Computed values

| compound | functional | remark | interstitial H Em ∥ [1-10] [eV] | interstitial H Em ∥ [33-2] [eV] |
|---|---|---|---|---|
| H diffusion along the Σ11 (113)[1-10] symmetric tilt grain boundary in bcc Mo | RPBE | the same calculation in r2SCAN missed its lab check | 0.30 | 1.09 |